Computed values

[LAK with a full core hole on r2SCAN geometries] amorphous oxide of In and Zn in the atomic ratio 1:5, O atom (neighbours Zn at 1.95 Å (which has 4 O), Zn at 1.96 Å (4 O), Zn at 2.06 Å (4 O), Zn at 2.10 Å (4 O)), quenched structure 2, no defects, broadening of 1 eV, energy axis shifted so the ZnO peak matches experiment (remark: such values missed their lab check; a learned potential made the glass): onset of the O K-edge absorption (where the cross-section reaches 0.25 Mb) = 532.03 eV, centroid of the O K-edge absorption (over 528 to 548 eV) = 538.31 eV, peak energy of the O K-edge absorption (1st of 4 peaks) = 534.5 eV, peak energy of the O K-edge absorption (2nd of 4 peaks) = 536.8 eV, peak energy of the O K-edge absorption (3rd of 4 peaks) = 543.8 eV, peak energy of the O K-edge absorption (4th of 4 peaks) = 546.7 eV
[HSE06 (partly with r2SCAN force constants) + T-matrix and Boltzmann transport] wurtzite ZnO [P63mc, #186], interstitial carbon, charge state +1, 1 unpaired electron, free-carrier scattering neglected, directionally averaged (remark: the same calculation in r2SCAN missed its lab check on dopants that give free carriers; the defect's scattering is probably a little low; leaves out scattering by the defect's spin or reorientation; from a small supercell, whose images affect the defect strongly; rough, as an atom is too loosely held to be harmonic): lattice thermal conductivity at 300 K (1e17 defects/cm³) = 54.1 W/(m K), lattice thermal conductivity at 300 K (1e18 defects/cm³) = 53.7 W/(m K), lattice thermal conductivity at 300 K (1e19 defects/cm³) = 50.0 W/(m K), lattice thermal conductivity at 300 K (1e20 defects/cm³) = 35.0 W/(m K), lattice thermal conductivity at 300 K (1e21 defects/cm³) = 15.4 W/(m K)
[ωB97X-D3(BJ)] gaseous Hf(OSiH2OSiH2(cyclo[CHCHCHCHCH]))CpCl2: dipole moment = 3.92 D
[CCSD(T)//ωB97X-D3(BJ)] the gas-phase dissociation InMe(NHtBu) → In(NHtBu) + CH3 (remark: not checked against measurements): bond dissociation energy at 0 K = 0.74 eV
[DD-RSH-CAM] β-Si3N4, interstitial boron (remark: a lower state may be missing; the guest may have taken a host atom's site; this method missed its lab check): transition level above valence band (-3/-4) = 5.75 eV, transition level below conduction band (-3/-4) = 1.12 eV
[G0W0@ωB97X-D3(BJ)//ωB97X-D3(BJ)] gaseous ZnF2, name: zinc difluoride (remark: not checked against measurements): binding energy of occupied level 2 (counted from the highest, with levels of like energy grouped) = 14.6 eV, binding energy of occupied level 3 (counted from the highest, with levels of like energy grouped) = 15.0 eV, binding energy of occupied level 4 (counted from the highest, with levels of like energy grouped) = 15.0 eV, binding energy of occupied level 5 (counted from the highest, with levels of like energy grouped) = 19.5 eV, binding energy of occupied level 6 (counted from the highest, with levels of like energy grouped) = 19.5 eV, binding energy of occupied level 7 (counted from the highest, with levels of like energy grouped) = 35.5 eV
[optB88-vdW//rev-vdW-DF2] reaction CoCp2(g) + Si2H6(g) → CoSi2(s) + 5 C2H2(g) + 3 H2(g) (remark: this method missed its lab check, putting depositions too far uphill): electronic reaction energy = 8.20 eV, reaction free energy with each gas at 1 bar (200 °C) = 3.61 eV, reaction free energy with each gas at 1 bar (300 °C) = 2.76 eV, reaction free energy with each gas at 1 bar (400 °C) = 1.90 eV
[r²SCAN] amorphous Ga-Zn oxide (Ga:Zn = 1:1), O atom (bonded to 2 Ga and 1 Zn; 3.85 Å from the defect) at interstitial H (charge +1; as a hydroxyl; nearest metals Ga at 2.4 Å, Ga at 2.5 Å, Ga at 2.6 Å, Zn at 2.9 Å and Zn at 3.1 Å) (remark: such values missed their lab check; a learned potential made the glass; includes a lasting rearrangement of the glass): quadrupole coupling C_Q of ¹⁷O = 4.83 MHz, field-gradient asymmetry η = 0.24
[r²SCAN] Ru [P63/mmc, #194], Mg_Ru-O_i pair, 96-site supercell, pair distance 1.84 Å, no shared host neighbors, O coordinated to 3 Ru (remark: not checked against measurements): binding energy (positive if they attract) = 0.866 eV
[TASK on r2SCAN geometries] Be-doped GaP (F-43m, 3.9×10²⁰ cm⁻³, 1.56% of Ga sites substituted), periodically doped with neutral impurities, r2SCAN cell parameters from before doping, excluding SOC (remark: not checked against measurements): number of free holes per dopant = 1
[PBEsol ΔSCF on r2SCAN+rVV10 geometries] bare Cu(100), Hf atom (bonded to 4 Cl, and to 5 Cu of the surface) of intact adsorbed HfCl4, coverage 0.99 per nm² (remark: its lab check passed, but had no case like this; its calibration, in a metal, may not carry over; less sure for a transition metal in a compound): core-level Hf 4f7/2 binding energy (from the Fermi level, calibrated to one measured line) = 15.73 eV
[PBE0-D3(BJ) on r2SCAN+rVV10 geometries] amorphous H12Si108 (a-Si:H, 10 at.% H), reaction Si-H + H2S → Si-SH + H2 of one molecule with one Si-H bond, one bond chosen as typical (1.49 Å), attacked Si coordinated by 1 H and 3 Si, leaving H by 1 Si (remark: barely checked against measurements; a learned potential made the glass; other bonds change too; some cells of the glass have a lower form; probably about 0.2 eV too low, to judge by coupled cluster on molecules): transition-state energy (relative to the free gas and the empty glass) = 1.72 eV
[ωB97X-D3(BJ)] product complex of the gas-phase abstraction Cu(Me-amd) + O → Cu(CH3NC(CH2)NCH3) + OH, triplet; Me-amd: N,N'-dimethylacetamidinate: entropy at 298 K and 1 bar relative to the separated reactants = -118.2 J/(mol K), Cu-O distance (additional bond between the two reactants) = 1.78 Å, Cu-O Mayer bond order (additional bond between the two reactants) = 1.06, total Hirshfeld charge on the first reactant's atoms = 0.50 e, net spin population on the first reactant's atoms = 1.85
[harmonic transition-state theory on RPBE//rev-vdW-DF2] bond-breaking step MoBr4* → MoBr3* + Br* on hydrogen-precovered molybdenum (110), 10.7 H nm⁻², surface cell area 1.12 nm² (remark: any barrier to entering the layer is left out; may be too fast, as any rise to the separated fragments isn't counted): log10 of the reaction probability per collision from the gas (300 °C, if the layer doesn't block it) = 0.0
[HSE06//r2SCAN+rVV10] clean GaAs(110) surface after uptake of 5.9 F atoms/nm², reaction 1/2 F2(g) → F(surface), 1.35 nm² surface cell (remark: r2SCAN+rVV10 missed its lab check on metals; a rebuilt layer, which a real surface needn't reach): mean reaction energy (from zero up to this coverage) = -3.46 eV, mean reaction energy (from 4.4 per nm² up to this coverage) = -3.75 eV
[r2SCAN-D4//ωB97X-D3(BJ)] gas-phase ion-pair formation e⁻ + PH2(hmds) → PH(hmds)⁺ + H⁻ + e⁻, hmds: bis(trimethylsilyl)amido (remark: not checked against measurements): thermochemical threshold energy at 0 K = 8.87 eV